Calculated properties

* amorphous In-Zn oxide (In:Zn = 1:1), O atom (neighbours Zn at 1.93 Å (which has 3 O), In at 2.19 Å (6 O), In at 2.20 Å (6 O), In at 2.32 Å (5 O); 2.56 Å from the defect) at an O vacancy (charge +2; the missing O was bonded to 2 In and 2 Zn; nearest metals Zn at 2.4 Å, In at 2.5 Å, Zn at 2.7 Å, In at 2.8 Å and Zn at 2.9 Å), 1 eV broadening, energy scale calibrated to ZnO's measured peak: r2SCAN with a full core hole (remark: such values missed their lab check; a learned potential made the glass) energy position of peak 5 of 6 in the O K-edge X-ray absorption near-edge structure 544.6 eV, energy position of peak 6 of 6 in the O K-edge X-ray absorption near-edge structure 546.6 eV
* amorphous InGaZnO4 of low density (5.24 g/cm³), O atom (neighbours Ga at 1.81 Å (which has 4 O), Zn at 2.01 Å (4 O), In at 2.08 Å (5 O)), defect-free, quenched sample 8, 1 eV broadening, energy scale calibrated to ZnO's measured peak: r2SCAN with a full core hole (remark: such values missed their lab check; a learned potential made the glass) energy position of peak 5 of 5 in the O K-edge X-ray absorption near-edge structure 545.8 eV
* amorphous InGaO_x (In/Ga = 3/1), O atom (neighbours Ga at 1.86 Å (which has 4 O), Ga at 2.09 Å (6 O), In at 2.19 Å (6 O), In at 2.40 Å (6 O)), defect-free, quenched sample 6, rearranged to a lower-energy structure, broadened by 1 eV, energy axis aligned to the experimental ZnO peak: r2SCAN with a full core hole (remark: such values missed their lab check; a learned potential made the glass) energy position of peak 5 of 6 in the O K-edge X-ray absorption near-edge structure 541.8 eV, energy position of peak 6 of 6 in the O K-edge X-ray absorption near-edge structure 546.4 eV
* amorphous InGaO_x (In/Ga = 1/2), O atom (neighbours Ga at 1.83 Å (which has 4 O), In at 2.06 Å (5 O), In at 2.15 Å (5 O)), quenched structure 5, no defects, broadening of 1 eV, energy axis shifted so the ZnO peak matches experiment: r2SCAN with half a core hole (remark: such values missed their lab check; a learned potential made the glass) energy position of peak 5 of 5 in the O K-edge X-ray absorption near-edge structure 547.4 eV
* amorphous indium gallium zinc oxide with an atomic ratio of In:Ga:Zn = 1:1:2, O atom (neighbours Zn at 1.89 Å (which has 4 O), Zn at 1.96 Å (4 O), In at 2.14 Å (5 O); 2.31 Å from the defect) at an O vacancy (charge +2; the missing O was bonded to 2 In and 2 Zn; nearest metals Zn at 2.3 Å, In at 2.3 Å, In at 2.3 Å, Zn at 2.8 Å and Zn at 3.2 Å), broadened by 1 eV, energy scale aligned to the experimental peak of ZnO: r2SCAN with half a core hole (remark: such values missed their lab check; a learned potential made the glass) energy position of peak 5 of 6 in the O K-edge X-ray absorption near-edge structure 544.0 eV, energy position of peak 6 of 6 in the O K-edge X-ray absorption near-edge structure 547.3 eV
* amorphous In-Ga-Zn oxide (In:Ga:Zn = 2:3:1), O atom (neighbours Ga at 1.84 Å (which has 4 O), In at 2.20 Å (6 O), In at 2.21 Å (5 O)), defect-free, quenched sample 6, 1 eV broadening, energy scale calibrated to ZnO's measured peak: r2SCAN with half a core hole (remark: such values missed their lab check; a learned potential made the glass) energy position of peak 5 of 5 in the O K-edge X-ray absorption near-edge structure 545.2 eV